First-principles data

We ran rev-vdW-DF2 on PSe₂ (C2) (remark: doubtful: it relaxed to a cell whose proportions differ from the given one's by over 8%) and found that its mean electron mass is 0.70 m_e.
When BaTiO3 (P3m1) is calculated with DFT-PBEsol, the mean electron mass is 1.64 m_e. When BaTiO3 (phase not stated) is measured, the electron mass is 10 m_e (smallest effective mass, slightly oxygen-deficient).